Calculated properties

IrCo2Pt (100) surface [P4/nmm, no. 129], 5.6 Å thick film by HSE (remark: doubtful: it includes the strain energy of another functional's geometry) => specific surface energy 2.0 J/m2
ordered Cd0.2Hg0.8S (010) surface [Cm, no. 8], 6.2 Å thick film by GGA-PBEsol => specific surface energy 0.3 J/m2
ScCu4P2 (11-20) surface [R-3m, no. 166], 9.8 Å thick film by LDA (remark: doubtful: it includes the strain energy of another functional's geometry) => specific surface energy 1.5 J/m2
AgHS (110) surface [Ama2, no. 40], 6.5 Å thick film by GGA-PBEsol => specific surface energy 0.1 J/m2